First-principles data

Within revPBE, RuFeCoSi in F-43m, #216 is found to have a D(E) averaged from about 0.2 eV below to about 0.2 eV above EF of 0.470 states/eV per atom, a mean Fermi velocity ⟨vF⟩ of 3.296 10⁵ m/s, a spin polarization ratio near the Fermi energy of -33.13 % and a maximum site-projected spin moment of 2.880 μ_B.

ordered GaAs0.5Sb0.5 in Pmm2, #25 (+2% (001) biaxial strain) was studied in CHGNet 0.3.0 (machine-learned potential), where its atomic volume equals 26.9 Å3/atom.

Within DFT (PBE), Lu2Fe12P7 in P-6, #174 is found to have a lattice parameter a of 8.907 Å and a c of 3.617 Å.

ordered In0.5GaAl0.5O3 in Cm, #8 (-1.5% (010) biaxial strain) was studied in DFT (PBE), where its calculated VBM–CBM gap equals 2.14 eV.

Within DFT (PBEsol), Fe2Pt2PdNi3 in Pmm2, #25 (uniaxially strained by -4.5% along [001], zero transverse strain) is found to have a D(E) averaged from about 0.2 eV below to about 0.2 eV above EF of 0.881 states/eV per atom, a spin polarization ratio near the Fermi energy of -57.02 %, a maximum site-projected spin moment of 2.976 μ_B, a ΔE vs. the undeformed cell of 27.01 meV per atom and a uniaxial stress (tension positive) of -15.72 GPa.

AgCu2Ni in F-43m, #216 (in the AgCu2Al lattice) was studied in LDA (VWN), where its D(E) averaged from about 0.2 eV below to about 0.2 eV above EF equals 0.496 states/eV per atom, its mean Fermi velocity ⟨vF⟩ equals 5.355 10⁵ m/s and its maximum site-projected spin moment equals 0.000 μ_B.

YSc2InN4 in I4/mmm, #139 was studied in r²SCAN+rVV10, where its atomic volume equals 12.6 Å3/atom.

Within DFT (PBEsol), LiAsCr4O8 in Imm2, #44 is found to have a magnetic moment per atom of 0.00 Bohr magnetons per atom.

wurtzite GeC in P6_3mc, #186 was studied in r2SCAN meta-GGA, where its structural energy difference relative to the Pm form equals -454.4 meV per atom.

HfSi4C3Ge2 in R3m, #160 was studied in rev-vdW-DF2, where its enthalpy of formation equals 0.04 eV per atom.

ordered Ga0.5Al1.5O3 in R3, #146 (+3% uniaxial deformation along [0001]) was studied in PET-MAD-S 1.6 (machine-learned potential), where its ΔE vs. the undeformed cell equals 9.637 meV per atom and its uniaxial stress (tension positive) equals 11.59 GPa.

ScCr4As2 in P4_2/mnm, #136 was studied in DFT (PBE), where its maximum site-projected spin moment equals 0.000 μ_B.

SrPbGe2O6 in P4/mmm, #123 (+2.25% uniaxial deformation along [001]) was studied in SevenNet-0 (machine-learned potential), where its atomic volume equals 11.8 Å3/atom.

Ti3NbAl2C2 in P-3m1, #164 (P-3m1 ordered phase, 17% dissimilar pairs) was studied in DFT (PBE), where its calculated VBM–CBM gap equals 0.00 eV.

Within DFT (PBEsol), MgTi2P2O10 in P21/c (+0.75% shear strain between [010] and [100]) is found to have a directionally averaged hole effective mass (harmonic mean) of 2.734 m0, a ΔE vs. the undeformed cell of 0.147 meV per atom and a stress in shear of 0.546 GPa.

CaPbRu2O6 in P4/mmm, #123 was studied in r2SCAN meta-GGA (remark: doubtful: it includes the strain energy of another functional's geometry), where its enthalpy of formation equals -1.56 eV per atom.

Within r2SCAN meta-GGA, In3AlP4 in P-43m (-2.4% biaxial strain in the (001) plane) is found to have an electron effective mass of 0.18 m0.

Within SevenNet-0 (machine-learned potential), CoPtGeSi in Pmn2_1, #31 is found to have a shear modulus (VRH average) of 33.17 GPa, an E_VRH of 92.58 GPa, a polycrystalline Poisson's ratio ν (Hill average) of 0.395, a longitudinal sound velocity vl (polycrystalline) of 4.304 km/s, a transverse sound velocity vt of the polycrystalline aggregate of 1.791 km/s and a θD from the mean sound velocity of 248.9 K.

Within EAM (force field), CoAuAl3 in P3m1 (-2% uniaxial strain along [0001]) is found to have an atomic volume of 16.9 Å3/atom.

Ir2N in Fm-3m, #225 was studied in MACE-MPA-0 (machine-learned potential), where its softest optical mode frequency at q = 0 (negative if unstable) equals -431.3 cm⁻¹.

GaAl2N3 in P3m1, #156 (+0.75% (10-10) biaxial strain) was studied in PBE+D3(BJ), where its electron effective mass equals 0.24 m0.

Within DFT (PBEsol), Sc2InAl3Mg3O12 in Cm (+1% biaxial strain in the (001) plane) is found to have an electron effective mass of 0.40 m0.

Within WC, rock-salt ZrN in Fm-3m is found to have a D(E) averaged from about 0.2 eV below to about 0.2 eV above EF of 0.327 states/eV per atom and a mean Fermi velocity ⟨vF⟩ of 10.30 10⁵ m/s.

MgZnCu in Imma, #74 (+1.2% uniaxial deformation along [100]) was studied in DFT-LDA (remark: doubtful), where its ΔE vs. the undeformed cell equals 0.833 meV per atom and its uniaxial stress (tension positive) equals 2.099 GPa.

Mo6PtAl in Pm-3 (+3% uniaxial strain along [110]) was studied in EAM (force field), where its ΔE vs. the undeformed cell equals 11.43 meV per atom and its uniaxial stress (tension positive) equals 7.648 GPa.

Within HSE06@PBE, Ga4Al2SbPAs4 in C2, #5 (+1% (001) biaxial strain) is found to have a calculated VBM–CBM gap of 1.23 eV.

In2AlP3 in P3m1 was studied in GFN1-xTB (tight binding), where its atomic volume equals 24.6 Å3/atom.

Co3Ni3Cd2N2 in P-4m2, #115 was studied in DFT (PBEsol), where its atomic volume equals 10.9 Å3/atom.

Pb4CdSnTe6 in P-3m1, #164 was studied in DFT (PBE), where its directionally averaged hole effective mass (harmonic mean) equals 0.182 m0, its shear modulus (VRH average) equals 15.67 GPa, its E_VRH equals 41.58 GPa, its C11 equals 59.95 GPa and its C12 equals 29.94 GPa.

Sc3V3Bi2 in Amm2, #38 was studied in LAK (remark: doubtful), where its calculated VBM–CBM gap equals 0.00 eV.

Within rigid-ion Morse (force field), ordered MgSn0.5Si0.25Ge0.25O3 in R3, #146 is found to have a C44 of 97.76 GPa, a polycrystalline Poisson's ratio ν (Hill average) of 0.291, a longitudinal sound velocity vl (polycrystalline) of 8.152 km/s, a transverse sound velocity vt of the polycrystalline aggregate of 4.427 km/s and a θD from the mean sound velocity of 677.7 K.

M-type LuTaO4 in C2/c was studied in HSE06@PBE, where its calculated VBM–CBM gap equals 6.04 eV.